Simulation summary

compound  case  theory  remark  result
In-doped (101̄3)[12̄10] symmetric tilt GB in hcp Ru  solute concentration at the boundary of 1 atom/0.67 nm²  r²SCAN  this method missed its lab check  segregation energy from a substitutional site in bulk Ru (negative if bound) (most stable site) -0.90 eV
F at the Ru(0001)/bcc Ta(110) coincidence interface  replacing ruthenium 0.4 Å away from the interface, one solute atom every 0.76 nm², tantalum strained 0.2% and -1.8% to fit a 6:5 ratio of surface cells at 19.5° rotation  r²SCAN  not checked against measurements; an idealized interface, with no sites tried inside the Ta; the solute relaxes over 1 Å off that site  segregation energy from a substitutional site in bulk Ru (negative if bound) -2.09 eV